Simulation summary

Crystal	Case	Theory	Remark	Formation energy E_f [eV]
cubic indium nitride	point defect In_i^{0}, in the nitrogen-rich limit, using a cell of 32 atoms	PBE+D3(BJ)	doubtful: it includes the strain energy of another functional's geometry	6.6